Compound	System	Theory	Remark	Total reaction energy per atom removed [eV]
α-AlF3(01-12) at its sixfold site	reaction Al* + 3 F* + 3 CH3SH(g) → Al vacancy + Al(SCH3)3(g) + 3 HF(g) at a top Al atom (originally bonded to 6 F), 1.92 nm² cell	HSE06-D3(BJ)//r2SCAN+rVV10	r2SCAN+rVV10 missed its lab check on which materials etch	7.25
SnF<sub>4</sub>(001) surface	reaction Sn* + 4 F* + 3 HI(g) → Sn vacancy + SnFI3(g) + 3 HF(g) at a top Sn atom (originally bonded to 6 F), 1.65 nm² slab cell	HSE06-D3(BJ)//r2SCAN+rVV10	r2SCAN+rVV10 missed its lab check on which materials etch	1.67